DFT results

Formula, Space group, Functional, Result
V₁₂CrGe₃, "Pmmm, No. 47", DFT-r2SCAN, average V Bader charge 0.42 e; average Cr Bader charge -0.79 e; average Ge Bader charge -1.40 e
Y₂PdIn, "P4/mmm, No. 123", DFT-r2SCAN, average Y Bader charge 1.56 e; average Pd Bader charge -1.78 e; average In Bader charge -1.34 e
CaSc₂Ag₃, "P4/mmm, No. 123", DFT-r2SCAN, average Ca Bader charge 1.32 e; average Sc Bader charge 1.54 e; average Ag Bader charge -1.47 e
La3NiInS7, P63, DFT-r2SCAN, average La Bader charge 1.96 e; average Ni Bader charge 0.83 e; average In Bader charge 1.32 e; average S Bader charge -1.15 e
Mn₃Ga, "I4/mmm, No. 139", DFT-r2SCAN, average Mn Bader charge 0.20 e; average Ga Bader charge -0.61 e
BaScV2O8, P-3m1, DFT-r2SCAN, average Ba Bader charge 1.69 e; average Sc Bader charge 2.18 e; average V Bader charge 2.26 e; average O Bader charge -1.05 e
HgMn₃I₈, "R3̄m, No. 166", r2SCAN+U+rVV10, average Hg Bader charge 0.53 e; average Mn Bader charge 1.22 e; average I Bader charge -0.52 e
La₄Ni₅Cu₂, "P2/m, No. 10", DFT-r2SCAN, average La Bader charge 1.27 e; average Ni Bader charge -0.76 e; average Cu Bader charge -0.65 e
La₈CuGe₅, "I4̄, No. 82", DFT-r2SCAN, average La Bader charge 1.34 e; average Cu Bader charge -1.40 e; average Ge Bader charge -1.86 e
K3Au5Pb, Imma, DFT-r2SCAN, average K Bader charge 0.77 e; average Au Bader charge -0.46 e; average Pb Bader charge -0.01 e
ErNiGe₂, "Immm, No. 71", DFT-r2SCAN, average Er Bader charge 1.61 e; average Ni Bader charge -0.57 e; average Ge Bader charge -0.52 e
RbCO, "I4/mmm, No. 139", DFT-r2SCAN, average Rb Bader charge 0.86 e; average C Bader charge 0.47 e; average O Bader charge -1.32 e
WMn2Ni9, P4/mmm, DFT-r2SCAN, average W Bader charge 0.83 e; average Mn Bader charge 0.69 e; average Ni Bader charge -0.25 e
SrCa₂WO₆, "R3̄, No. 148", DFT-r2SCAN, average Sr Bader charge 1.61 e; average Ca Bader charge 1.60 e; average W Bader charge 3.16 e; average O Bader charge -1.33 e
Au₂Sb₃, "R3̄m, No. 166", DFT-r2SCAN, average Au Bader charge -0.56 e; average Sb Bader charge 0.37 e
YHf4N6, Cmcm, DFT-r2SCAN, average Y Bader charge 2.02 e; average Hf Bader charge 2.29 e; average N Bader charge -1.87 e
La₂RhIr₃Ga₄, "P4̄m2, No. 115", DFT-r2SCAN, average La Bader charge 1.66 e; average Rh Bader charge -0.73 e; average Ir Bader charge -1.39 e; average Ga Bader charge 0.39 e
Fr₂LiTaS₄, "Fddd, No. 70", r2SCAN+rVV10, average Fr Bader charge 0.84 e; average Li Bader charge 0.87 e; average Ta Bader charge 2.04 e; average S Bader charge -1.15 e
MgZn3Se4, I-42m, DFT-r2SCAN, average Mg Bader charge 1.64 e; average Zn Bader charge 0.84 e; average Se Bader charge -1.04 e
Ca₃Ga₃SbSi₂O₁₄, "P321, No. 150", DFT-r2SCAN, average Ca Bader charge 1.67 e; average Ga Bader charge 1.98 e; average Sb Bader charge 3.09 e; average Si Bader charge 3.30 e; average O Bader charge -1.47 e
CsKSiSe₃, "C2/m, No. 12", r2SCAN+rVV10, average Cs Bader charge 0.80 e; average K Bader charge 0.83 e; average Si Bader charge 2.22 e; average Se Bader charge -1.28 e
Sr₂GeS₄, "P2₁/m, No. 11", r2SCAN+rVV10, average Sr Bader charge 1.57 e; average Ge Bader charge 1.41 e; average S Bader charge -1.14 e
SrGaN, P4/nmm, DFT-r2SCAN, average Sr Bader charge 1.46 e; average Ga Bader charge 0.29 e; average N Bader charge -1.75 e
C15H12O2, P21, r2SCAN+rVV10, average C Bader charge 0.11 e; average H Bader charge 0.06 e; average O Bader charge -1.20 e
YTa₂Co₉, "R3̄m, No. 166", DFT-r2SCAN, average Y Bader charge 1.64 e; average Ta Bader charge 0.94 e; average Co Bader charge -0.39 e
Sr₈MgIn₂, "Immm, No. 71", DFT-r2SCAN, average Sr Bader charge 1.00 e; average Mg Bader charge -2.31 e; average In Bader charge -2.86 e
InP5, Pmc21, r2SCAN+rVV10, average In Bader charge 0.64 e; average P Bader charge -0.13 e
SrPdCu, P-6m2, DFT-r2SCAN, average Sr Bader charge 1.39 e; average Pd Bader charge -1.00 e; average Cu Bader charge -0.39 e
Sr₂Ag₃Zn, "Fmmm, No. 69", DFT-r2SCAN, average Sr Bader charge 1.39 e; average Ag Bader charge -0.81 e; average Zn Bader charge -0.35 e
Mg₅AgAu₃, "P6₃/mcm, No. 193", DFT-r2SCAN, average Mg Bader charge 1.57 e; average Ag Bader charge -0.65 e; average Au Bader charge -2.40 e
RbRhSeS, "R3m, No. 160", DFT-r2SCAN, average Rb Bader charge 0.77 e; average Rh Bader charge 0.47 e; average Se Bader charge -0.51 e; average S Bader charge -0.74 e
Rb₂NaLiTe₂, "Ibam, No. 72", r2SCAN+rVV10, average Rb Bader charge 0.76 e; average Na Bader charge 0.81 e; average Li Bader charge 0.88 e; average Te Bader charge -1.60 e